r2SCAN run on FeGa5Ru6 (Cmmm) finished: volume dependence of the magnetic moment, ∂ln m/∂ln V = 1.69, modulus of hydrostatic compression = 227 GPa
r2SCAN+rVV10 run on NpRb3Sn2Te6 (C2/m) finished: N_6d(E_F) of Np in states/(eV·Np atom) = 0.16, N_5f(E_F) of Np in states/(eV·Np atom) = 0.58, N_5s(E_F) of Sn in states/(eV·Sn atom) = 0.42, N_5p(E_F) of Sn in states/(eV·Sn atom) = 0.025, N_5s(E_F) of Te in states/(eV·Te atom) = 0.004, N_5p(E_F) of Te in states/(eV·Te atom) = 0.39